Calculated properties

* triclinic MnO6RhSm2 [P-1], element: O: harmonic phonons in HSE06 (with PBEsol+U's Born charges) rms vibrational amplitude of oxygen along a single axis at 0 K with the HSE06 hybrid functional 0.0541 Å, rms vibrational amplitude of oxygen along a single axis at 298 K with the HSE06 hybrid functional 0.076 Å
* rhombohedral tricalcium tungstate (Ca3WO6) [R-3], element: O: harmonic phonons in HSE06 (as a correction to r2SCAN's) rms vibrational amplitude of oxygen along a single axis at 0 K with the HSE06 hybrid functional 0.056 Å, rms vibrational amplitude of oxygen along a single axis at 298 K with the HSE06 hybrid functional 0.082 Å